Simulation summary

Formula; Symmetry; Case; Functional; Formation energy per atom [eV/atom]; experimental value
Cr5Ge; P-3m1; -; r²SCAN; 0.0; -
monoclinic KNiO2; C2/m, #12; -; r2SCAN+U; -1.3; -
Ga2Mo4O9; P-3c1; -; r2SCAN+U; -2.0; -
orthorhombic ZnGa(CN2)N; P2221, #17; -; r2SCAN+rVV10; -0.3; -
orthorhombic SrMn2Ge; Pmmn, #59; -; r²SCAN; -0.1; -
HfSe2S; P21/m; -; r2SCAN+rVV10; -1.3; -
tetragonal BaTi5Al3; P4/nmm, #129; -; r²SCAN; -0.2; -
V4Pd3Cu; C222; -; r²SCAN; -0.1; -
GeB2Se5; C2221; -; r2SCAN+rVV10; -0.1; -
BiGaO3; Pbcm; -; r2SCAN+U+rVV10; -1.7; -
orthorhombic Cs3Ag3Bi2; Cmcm, #63; -; r²SCAN; -0.3; -
Fe3In2GaO9; P63/mcm; -; r2SCAN+U; -1.8; -
trigonal Bi7AlO6(BO3)4; P-3, #147; treated as non-magnetic; r2SCAN+rVV10; -1.8; -
monoclinic LaYHfSe5; P21/c, #14; -; r2SCAN+rVV10; -2.0; -
Ga2SbAs3; P3m1; -; r2SCAN+rVV10; -0.3; -
orthorhombic phosphorus(V) oxide; Pmn21, #31; -; r2SCAN+rVV10; -2.1; P4O10 (amorphous): formation enthalpy -727 kcal/mol (relative to white phosphorus)
InGe3N5; Pc; -; r²SCAN; -0.1; -
triclinic CaCoCrWSe6; P-1, #2; -; r²SCAN; -0.8; -
cubic Mo2PN4; Fd-3m, #227; -; r2SCAN+rVV10; -0.6; -
trigonal Hf2TaC; P-3m1, #164; -; r²SCAN; -0.5; -
monoclinic KFe2(HSeO3)(SeO3)3; P2, #3; -; r2SCAN+U; -1.3; -
Ta3Ni2Ga; P-1; -; r²SCAN; -0.3; -
monoclinic SrLa2MnO6; Pc, #7; -; r2SCAN+U; -3.1; -
cubic GeV2S4; Fd-3m, #227; -; r²SCAN; -0.9; -